RPBE//rev-vdW-DF2 gives the reaction Ir(MeCp)* + H* → Ir* + MeCpH* on Ir(211) (MeCpH: 1-methylcyclopentadiene) (remark: the saddle is only one stage's, and another may be higher; the barrier may be too low, as DFT didn't follow the whole path; DFT didn't follow the whole path) an activation barrier from the separately adsorbed reactants of 1.72 eV.
rev-vdW-DF2 predicts that the reaction MoO(OH)Br2* + H* → MoOBr2* + H2O* on Mo/N-terminated β-Mo2N(001) (remark: this method missed its lab check; the saddle is only one stage's, and another may be higher; DFT didn't follow the whole path) has an activation barrier from the separately adsorbed reactants of 1.98 eV.
r2SCAN+rVV10//rev-vdW-DF2 gives the reaction MoCl4* + H* → MoCl3* + HCl* on Si-terminated Mo3Si(110) (remark: the same calculation in rev-vdW-DF2 missed its lab check; the saddle is only one stage's, and another may be higher; DFT didn't follow the whole path) an activation barrier from the separately adsorbed reactants of 0.98 eV.
RPBE//rev-vdW-DF2 predicts that the step in which adsorbed CH3OH and adsorbed O react to give adsorbed CH3O and adsorbed OH on Mo(111) (remark: a lower minimum lies just before the saddle; the top lies below the separated reactants or products) has an activation barrier from the separately adsorbed reactants of -0.37 eV.
RPBE//rev-vdW-DF2 predicts that the step Rh(CH2CHCH2)* + O* ⟶ CH2CH(CH2)O* + Rh* on the Rh(211) slab has an activation barrier from the separately adsorbed reactants of 2.02 eV.
optB88-vdW//rev-vdW-DF2 predicts that the reaction Ru(EtCp)* + H* → Ru* + EtCpH* on Al-terminated RuAl(100) (EtCpH: 1-ethylcyclopentadiene) (remark: the same calculation in rev-vdW-DF2 missed its lab check; the saddle is only one stage's, and another may be higher; a much lower path may exist; DFT didn't follow the whole path) has an activation barrier from the separately adsorbed reactants of 2.59 eV.
optB88-vdW//rev-vdW-DF2 gives the reaction W((CH3)3CN)* + O* → W(CH3C(CH2)(CH3)N)* + OH* on W(110) (remark: the same calculation in rev-vdW-DF2 missed its lab check; a bond is so stretched that an adsorbate may be little more than its pieces; a ligand is bound by another atom than usual; the barrier may be far too high, as the path may not begin at the reactant's lowest pose) an activation barrier from the separately adsorbed reactants of 2.18 eV.
RPBE//rev-vdW-DF2 predicts that the formation of CH3C(O)CHC(CH2)O* + OH* from acac* + O* on the Ru(10-11) facet (acac: acetylacetonate) has an activation barrier from the separately adsorbed reactants of 1.19 eV.
rev-vdW-DF2 predicts that the step in which adsorbed CH2CH and adsorbed O react to give adsorbed C2H2 and adsorbed OH on Cu(111) (remark: this method missed its lab check) has an activation barrier from the separately adsorbed reactants of 0.85 eV.
rev-vdW-DF2 predicts that the elementary step Al(CH3)2* + ScCl3* → Al(CH3)2Cl* + ScCl2* on Al/Sc-terminated Al3Sc(111) (remark: this method missed its lab check; the saddle is only one stage's, and another may be higher; DFT didn't follow the whole path) has an activation barrier from the separately adsorbed reactants of 1.07 eV.
optB88-vdW//rev-vdW-DF2 predicts that the elementary step Ti(CH3)Cl3* + AlCl2* → Ti(CH3)Cl2* + AlCl3* on the Al-terminated (110) surface of γ-TiAl (remark: the same calculation in rev-vdW-DF2 missed its lab check) has an activation barrier from the separately adsorbed reactants of 0.37 eV.
optB88-vdW//rev-vdW-DF2 predicts that the reaction SiN(CH3)2* + H* → HN(CH3)2* + Si* on Si-terminated hexagonal MoSi2(10-11) (remark: the same calculation in rev-vdW-DF2 missed its lab check; the saddle is only one stage's, and another may be higher; DFT didn't follow the whole path) has an activation barrier from the separately adsorbed reactants of 1.30 eV.
r2SCAN+rVV10//rev-vdW-DF2 predicts that the reaction NH3* + F* → NH2* + HF* on Si-terminated NbSi2(10-12) (remark: the same calculation in rev-vdW-DF2 missed its lab check) has an activation barrier from the separately adsorbed reactants of 1.24 eV.
r2SCAN+rVV10//rev-vdW-DF2 predicts that the reaction of adsorbed SiCH3 with adsorbed H to give adsorbed CH4 and adsorbed Si on the (100) surface of CoSi terminated by both Co and Si (remark: the same calculation in rev-vdW-DF2 missed its lab check; the slab's lower magnetic state isn't used) has an activation barrier from the separately adsorbed reactants of 1.86 eV.
r2SCAN+rVV10//rev-vdW-DF2 predicts that the step in which adsorbed CoCl2 and adsorbed Al react to give adsorbed AlCl and adsorbed CoCl on Co(0001) (remark: the same calculation in rev-vdW-DF2 missed its lab check; the saddle has no imaginary mode on a rigid slab; the saddle is only one stage's, and another may be higher; DFT didn't follow the whole path) has an activation barrier from the separately adsorbed reactants of 0.00 eV.
RPBE//rev-vdW-DF2 gives WCl6* + SiI3* → WCl5* + SiClI3* on tetragonal WSi2(112) (Si termination) (remark: only an estimate, as no saddle converged; further bonds break past the saddle) an activation barrier from the separately adsorbed reactants of 1.74 eV.
rev-vdW-DF2 gives the reaction NH3* + I* → NH2* + HI* on Al-terminated θ-CuAl2(001) (remark: this method missed its lab check; the barrier may be too low, as DFT didn't follow the whole path; a lower minimum lies just before the saddle) an activation barrier from the separately adsorbed reactants of 1.81 eV.
RPBE//rev-vdW-DF2 predicts that the reaction Ni(Me-amd)* + H* → Ni* + HMe-amd* on Ni(111) (HMe-amd: N,N'-dimethylacetamidine, Me-amd: N,N'-dimethylacetamidinate) has an activation barrier from the separately adsorbed reactants of 1.15 eV.
rev-vdW-DF2 gives the elementary step RhCl* + H* ⟶ Rh* + HCl* on Al/Rh-terminated RhAl(110) (remark: this method missed its lab check) an activation barrier from the separately adsorbed reactants of 1.50 eV.
rev-vdW-DF2 gives the reaction Al(CH3CH(CH2)CH3)* + H* → Al* + CH3CH(CH3)CH3* on Al-terminated Al3Ta(110) (remark: this method missed its lab check; a lower minimum lies just before the saddle) an activation barrier from the separately adsorbed reactants of 1.28 eV.
RPBE//rev-vdW-DF2 gives the elementary step NiCl2* + Si* ⟶ NiCl* + SiCl* on Ni-terminated δ-phase Ni2Si(100) (axes b < a < c) (remark: the surface itself rearranges; the saddle is only one stage's, and another may be higher; DFT didn't follow the whole path) an activation barrier from the separately adsorbed reactants of 0.32 eV.
rev-vdW-DF2 predicts that the elementary step NH3* + F* → NH2* + HF* on Al/Co-terminated CoAl(110) (remark: this method missed its lab check; a lower minimum lies just before the saddle) has an activation barrier from the separately adsorbed reactants of 1.09 eV.